First-principles data

* BaSrY4O8 (space group Pmc21, #26): r²SCAN bulk modulus 124 GPa